First-principles data

When BiIn3O8Sr2 [R3m] is calculated with r2SCAN meta-GGA, the ordinary refractive index is 2.050 and the refractive index for light polarized along the c axis is 2.004.

We ran r2SCAN meta-GGA on BeSeO3·H2O [P212121] and found that its refractive index for light polarized along the a axis is 1.617, its n_b is 1.709 and its refractive index for light polarized along the c axis is 1.688.